Computed values

When the reaction Cu(vtms)* → Cu* + vtms* on Al/Cu-terminated θ-CuAl2(101) (vtms: vinyltrimethylsilane, SiC5H12) is calculated with harmonic transition-state theory on r2SCAN+rVV10//rev-vdW-DF2 (remark: the same calculation in rev-vdW-DF2 missed its lab check on barriers; the saddle has no imaginary mode on a rigid slab), the log10 of the rate constant of the forward reaction in s⁻¹ at 200 °C is 6.7, the log10 of the rate constant of the forward reaction in s⁻¹ at 300 °C is 7.6, the log10 of the rate constant of the forward reaction in s⁻¹ at 400 °C is 8.3 and the lg(k_rev/s⁻¹) at 300 °C, site-normalised, unit coverages is 8.0.